Task: estimate the MACE-MPA-0 (machine-learned potential) result for SrCu2Ge2 (I4/mmm).
Answer: V/N 19.1 Å^3/atom